Calculated properties

We ran DFT-r2SCAN on the neutral V_Au defect (next to 4 In and 4 Sn) in Sn2In4Au3 in I-4m2 (simulation box of 45 atoms) and found that its DOS within ~0.4 eV of EF is 0.357 states/eV per atom.
We ran r2SCAN+rVV10 on ZnPtRhHf in I-4m2 and found that its DOS within ~0.4 eV of EF is 0.276 states/eV per atom.
We ran DFT-HSE06 on AgCu2Sc3Se6 in P-31m (remark: doubtful: it includes the strain energy of another functional's geometry) and found that its alloy formation enthalpy from the P-3m1 parent compounds ScCuSe2 and ScAgSe2 is 15.81 meV atom⁻¹.
When Ru3Sc3Ge2Si in P-62m is calculated with OFR2, the DOS within ~0.4 eV of EF is 0.310 states/eV per atom.
We ran HISS on the (101) face of Ti2Y2O5S2 in I4/mmm (slab thickness = 3.7 Å) and found that its valence band maximum below the vacuum level is 6.81 eV.
We ran r2SCAN+rVV10 on the neutral V_Sb defect in Sn2Sb2Se5 in P-3m1 (simulation box of 36 atoms) and found that its avg. 1NN radial relaxation around the defect (+ outward, − inward) is 0.062 Å and its maximum atomic displacement in the host lattice is 0.239 Å.
We ran HSE12s on the Fe_Co defect in Al3CoRu2 in I4/mmm (Fe doping level: 25%) and found that its spin polarization ratio near the Fermi energy is -11.83 %, its cell spin magnetic moment is 6.821 μ_B and its maximum site-projected spin moment is 3.374 μ_B.
When the neutral V_Li defect in HfLi2K2Se4 in C2/m (27-atom cell, μi = μi(pure element)) is calculated with DFT-HSE06 (remark: doubtful: it includes the strain energy of another functional's geometry), the energy of formation is 3.32 eV.
When the N_O defect (next to 1 Co) in CoTiSr4O8 in Cmmm (1 in every 16 substituted) is calculated with DFT-PBEsol, the DOS within ~0.4 eV of EF is 0.228 states/eV per atom, the spin polarization ratio near the Fermi energy is -60.70 %, the cell spin magnetic moment is 3 μ_B and the maximum site-projected spin moment is 0.874 μ_B.
We ran SevenNet-l3i5 (machine-learned potential) on the neutral V_Mn defect (12-fold site) in Mn4C in Pm-3m (supercell of 40 atoms, under carbon-rich conditions) and found that its energy of formation is 0.72 eV.
We ran BEEF-vdW on Cu2PtSc4Mg in R-3m and found that its DOS within ~0.2 eV of EF is 0.820 states/eV per atom.
When Lu substituting for Sn in chalcopyrite ZnSnP2 in I-42d (1 in 10) is calculated with MS0 (remark: doubtful: it includes the strain energy of another functional's geometry), the substitution energy is -0.67 eV.